Task: estimate the r²SCAN result for Ta4Cu2NaO12 (space group P-4m2).
Answer: rigidity modulus 97 GPa and elastic modulus (E) 250 GPa